Formula, System, Functional, Result
gaseous GaCl3(NH3), name: amminetrichlorogallium, ωB97X-D3(BJ), center–ligand internuclear distance R(Ga–Cl) 2.152 angstrom; Ga–N interatomic distance 2.067 angstrom; Cl-Ga-Cl bond angle 117 °; Cl–Ga–N interatomic angle 101 °
gaseous [GaCl2(SMe)]2, -, PBE0-D3(BJ), "distance from the central Ga to the ligand Cl atom 2.139 angstrom; distance from the central Ga to the ligand S atom 2.348 angstrom; intrinsic atomic orbital charge on the central Ga 0.61 e; atoms-in-molecules (AIM) charge of the central Ga atom 1.51 e; d(M···M), M = central atom 3.147 angstrom"
gaseous GaCl2(acac), acac: acetylacetonato, PBE0-D3(BJ), distance from the central Ga to the ligand Cl atom 2.129 angstrom; distance from the central Ga to the ligand O atom 1.886 angstrom; intrinsic atomic orbital charge on the central Ga 0.98 e; atoms-in-molecules (AIM) charge of the central Ga atom 1.81 e
gaseous GaCl2(NMe3)⁻, "singlet, anion of: dichloro(trimethylamine)gallium", ωB97X-D3(BJ), center–ligand internuclear distance R(Ga–Cl) 2.430 angstrom; Ga–N interatomic distance 2.561 angstrom; Cl-Ga-Cl bond angle 99 °; Cl–Ga–N interatomic angle 85 °